Calculated properties

- Ti2BN [#63], B_N^0 defect, 32 atoms per supercell: PBEsol+DMFT largest lasting moment of a d shell in the paramagnet 0.110 μB, largest instantaneous moment of a d shell 1.567 μB
- SrYAuS3 [P21/m]: DFT (PBEsol) volume 22.6 Å³/atom
- HfS2Br2 [#12], two-dimensional crystal, layer count 1: PET-OMat-S+D3(BJ) (machine-learned potential) formation energy -1.34 eV/atom
- BaSrIn2P2 [#74]: optB86b-vdW (remark: doubtful: it includes the strain energy of another functional's geometry) formation energy -0.74 eV/atom
- ScAgZnAl [#216], (110) surface plane, t_film = 6.8 Å: optPBE-vdW density of states within about 0.2 eV of the Fermi level 0.662 states/eV per atom
- Bi4SeS2Te3 [Pm]: r2SCAN+D3(BJ) formation energy -0.37 eV/atom
- Sr4CrFeO6 [#12]: r2SCAN meta-GGA (remark: not the ground state; doubtful: the run may have ended in a false, metastable or unconverged electronic or spin state) formation energy -2.58 eV/atom
- NaAgPbSe2 [P2/c]: BEEF-vdW formation energy -0.57 eV/atom